Compound, Case, Functional, Remark, Mixing enthalpy ΔH_mix with respect to HfSe2 and HfS2 in the same 2D structure [meV/atom]
Hf3Se2S4, sheet, DFT-HSE06, doubtful: it includes the strain energy of another functional's geometry, -1.021
Hf4SeS7, sheet, PET-OMAD-S (machine-learned potential), doubtful: the cell and its end members may not have kept one structure, -0.323